We ran r2SCAN+rVV10 on a (100)-oriented surface of CdGe2MgP4 (I-4) and found that its surface energy is 1.01 J/m^2.
When a (21-31)-oriented surface of La3O6Rh (R-3) is calculated with DFT-r2SCAN, the surface energy is 0.97 J/m^2.
We ran DFT-r2SCAN on a (001)-oriented surface of HfSiW (Pnma) and found that its surface energy is 2.67 J/m^2.
When a (121)-oriented surface of orthorhombic antiperovskite OSiSr3 is calculated with r2SCAN+rVV10, the surface energy is 0.81 J/m^2.
We ran r2SCAN+rVV10 on the (100) surface of SrLaO2(O2) (Amm2) and found that its surface energy is 0.87 J/m^2.
When a (0001)-oriented surface of Ir3Mg2Zr (P-3m1) is calculated with DFT-r2SCAN, the surface energy is 2.21 J/m^2.
We ran DFT-r2SCAN on a (100)-oriented surface of Al8Cu4Tb (I4/mmm) and found that its surface energy is 1.11 J/m^2.
We ran r2SCAN+rVV10 on a (0001)-oriented surface of 2H-S2Sn and found that its surface energy is 0.14 J/m^2.
We ran DFT-r2SCAN on the (110) surface of Sc4Ni3Ir (Im-3m) (no spin) and found that its surface energy is 1.52 J/m^2.
We ran DFT-r2SCAN on the (013) surface of HfNb3 (Immm) and found that its surface energy is 2.09 J/m^2.
When a (01-18)-oriented surface of Co4Fe2GaSi (R-3m) is calculated with DFT-r2SCAN, the surface energy is 2.38 J/m^2.
When the (100) surface of α-MnS (Fm-3m) is calculated with r2SCAN+rVV10, the surface energy is 0.62 J/m^2.